{"compound": "Al₂AsSb", "space_group": "R3m", "system": "+3% axial strain in the [0001] direction", "method": "TPSSh", "computed band gap [eV]": 1.08}
{"compound": "InGaSe₃ (indium gallium selenide)", "space_group": "Cc", "method": "r²SCAN", "frequency of the highest optical mode at Γ in the computed cell [cm-1]": 277.9}
{"compound": "Rb₂NaIrF₆ (rubidium sodium iridium fluoride)", "space_group": "Fm3̄m", "method": "ωB97X", "computed Eg (direct) [eV]": 10.17}
{"compound": "AuZn2Ga", "space_group": "R3m", "method": "PET-OMAD-S (machine-learned potential)", "elastic stiffness coefficient c11 [GPa]": 107.4, "elastic stiffness coefficient c12 [GPa]": 100.5, "elastic stiffness coefficient c13 [GPa]": 58.77, "elastic stiffness coefficient c33 [GPa]": 107.7, "elastic stiffness coefficient c44 [GPa]": 5.94}
{"compound": "AuBa₂BrO₂", "space_group": "R3̄m", "method": "BEEF-vdW", "enthalpy of formation [eV atom⁻¹]": -2.17}
{"compound": "MgCdZn₂Se₄ (magnesium cadmium zinc selenide)", "space_group": "Amm2", "method": "evGW@r2SCAN", "computed band gap [eV]": 2.76}
{"compound": "Ti-Co-Al compound Ti₂CoAl₈", "space_group": "P4/mmm", "method": "OFR2", "enthalpy of formation [eV atom⁻¹]": -0.43}
{"compound": "Br₄CdCl₂IrRb", "space_group": "C2", "system": "(100) in-plane biaxial strain of +2.4%", "method": "PBEsol", "wavenumber of the lowest-lying optical phonon at the Brillouin zone centre (negative if imaginary) [cm-1]": 27.64, "average electronic part of the relative permittivity": 3.543, "orientationally averaged refractive index in the long-wavelength limit": 1.882}
{"compound": "Au-Cu-Zn compound AuCu₂Zn", "space_group": "P4/mmm", "method": "PBEsol", "wavenumber of the lowest-lying optical phonon at the Brillouin zone centre (negative if imaginary) [cm-1]": 106.8}
{"compound": "InGaI₆ (indium gallium iodide)", "space_group": "C2", "method": "r2SCAN+D3(BJ)", "enthalpy of formation [eV atom⁻¹]": -0.81}
{"compound": "Fe3Si", "space_group": "Fm-3m", "system": "-1.6% uniaxial strain along [001]", "method": "HISS", "computed band gap [eV]": 0.00, "experiment": "unstrained Fe3Si (Fm-3m): band gap 0 eV (metallic, no gap)"}
{"compound": "Ba-Na-Y compound BaNa₂Y", "space_group": "P4/mmm", "method": "HSE03", "remark": "doubtful: it relaxed to a cell whose proportions differ from the given one's by over 8%; without LO-TO splitting", "top zone-centre optical mode [cm-1]": 150}
{"compound": "Ba₂F₂HgTe₂", "space_group": "P4̄m2", "method": "WC", "computed band gap [eV]": 1.03}
{"compound": "Pt₆ZnSb (platinum zinc antimonide)", "space_group": "Fm3̄m", "method": "PBEsol", "remark": "without LO-TO splitting", "top zone-centre optical mode [cm-1]": 198}
{"compound": "Ba4Zr3PbO12", "space_group": "Im-3m", "system": "+0.8% uniaxial strain along [111]", "method": "r2SCANh", "computed Eg (direct) [eV]": 3.778, "elastic strain energy [meV per atom]": 0.654, "tension-positive uniaxial stress [GPa]": 1.752}
{"compound": "2H-SiC", "space_group": "P63mc", "system": "+4.5% shear strain between [1-100] and [0001]", "method": "B3LYP", "computed Eg (direct) [eV]": 5.769, "experiment": "unstrained SiC (cubic, F-43m): smallest direct gap 6.0 eV (300 K)"}